| compound | symmetry | method | surface energy per unit area [J/m²] |
|---|---|---|---|
| Cl4Sn(010) surface | P21/c | r²SCAN+rVV10 | 0.11 |
| MgNa2O2(100) surface | Immm | DFT (r2SCAN) | 0.56 |